Crystal; Space group; Theory; Result
Ir4SeS3F4; R3m; PET-MAD-S 1.6+D3(BJ) (machine-learned potential); "elastic stiffness c44 5.42 GPa; max. Γ phonon freq. (computed cell) 422.2 cm^-1; mixing energy relative to IrSF and IrSeF in the R3m structure -1.039 meV atom⁻¹; Poisson's ratio (Hill) 0.328"
Ru4CuAl5; P4/mmm; DFT (PBEsol); "electronic density of states near the Fermi level (within about 0.2 eV) 0.588 states/eV per atom; G_VRH 104.0 GPa; modulus of elasticity (Hill average) 265.3 GPa; elastic stiffness c11 301.3 GPa; elastic stiffness c12 153.9 GPa; elastic stiffness c13 135.9 GPa"